Computed values

Crystal; Symmetry; Case; Method; Remark; Result
Al8SbAs7; F-43m; point defect Te_As, an ordered alloy, on the 24g site with 4 Al neighbours at a mean 2.47 Å, in the growth that favours it most, with chemical potentials relative to the elements of -0.92 eV for Te and -1.22 eV for As; r2SCAN with HSE06 band edges + a hydrogenic model with r2SCAN's band mass; not checked against measurements; E_f(q = 0, E_F = E_VBM) 0.84 eV
the second transition state in the aqueous oxidation of the Si-Si bond of SiH2(OH)-SiH3 (a cluster model of silicon) by H2O2 with HCl; -; "3 further explicit waters, etchant at 1 mol/L, its parts already together, multistep oxidation; at this point: H transfer"; ωB97M-V/SMD//B3LYP-D4; -; "WBI(Si–Si_leaving) 0.97; IAO charge on the central Si atom 0.80 e; IAO charge on the leaving Si 0.33 e"
Mg diffusion along the Σ17 (410)[001] symmetric tilt grain boundary in fcc Cu; -; -; RPBE; the same calculation in r2SCAN missed its lab check; solute segregation energy from the preferred site in bulk copper (negative for binding) -0.85 eV
hydroxylated (001) surface of monoclinic HfO2 with 7.6 bridging OH groups per nm²; -; "band of the bend of OH bonded to two Hf (the higher in wavenumber of 2 such; one mode per cell) at the reacting site before the step O-H* + O-MoO2Cl* → (O)2MoO2* + HCl (earlier: MoO2Cl2 binds at O-H and loses Cl as HCl), 1.1 nm² cell"; rev-vdW-DF2; such values missed their lab check in r2SCAN+rVV10; harmonic normal-mode frequency 1213 cm⁻¹
rutile GeO2; P42/mnm; Mn on Ge's site, charge -1, spin 2, about D2h symmetry, nucleus: Ge with 6 O at 1.87 to 1.93 Å, 3.41 Å from the atom with the most spin, mean of 4 alike; PBEsol on HSE06 geometries; -; "nuclear quadrupole coupling constant C_Q of ⁷³Ge 12.9 MHz; integrated spin magnetization in the atom's Voronoi volume 0.003 electrons"
amorphous oxide of In and Zn in the atomic ratio 1:3; -; "O atom (bonded to 4 Zn; 3.00 Å from the defect) at interstitial H (charge +1; as a hydroxyl; nearest metals Zn at 2.2 Å, Zn at 2.3 Å, Zn at 2.5 Å, Zn at 2.7 Å and Zn at 2.7 Å)"; HSE06 on r2SCAN geometries; "such values missed their lab check; a learned potential made the glass"; ¹⁷O quadrupole coupling constant (C_Q) -1.25 MHz
O vacancy near the interface of orthorhombic Hf0.5Zr0.5O2(100) on amorphous Al2O3; -; 1.3 Å into the amorphous Al2O3 from interface 1, total charge 0, reaction: the O vacancy + H2 → 2 H on its cations; HSE06; "one path at one site in one model; not checked against measurements"; reverse energy barrier 2.17 eV
amorphous In-Ga-Zn oxide (In:Ga:Zn = 1:1:2); -; "O atom (neighbours Zn at 1.98 Å (which has 4 O), Zn at 2.00 Å (4 O), In at 2.15 Å (5 O), In at 2.25 Å (6 O); 2.56 Å from the defect) at an O vacancy (charge 0; the missing O was bonded to 1 In and 2 Zn; nearest metals Zn at 1.6 Å, Zn at 1.6 Å, In at 2.1 Å, Zn at 2.8 Å and In at 3.0 Å), 1 eV broadening, energy scale calibrated to ZnO's measured peak"; r2SCAN with a full core hole; "not checked against measurements; a learned potential made the glass"; "maximum cross-section σ_max of the 1st of 2 O K-edge absorption peaks 0.80 Mb; absolute height of the 2nd of 2 peaks in the oxygen K-edge absorption spectrum 0.88 Mb"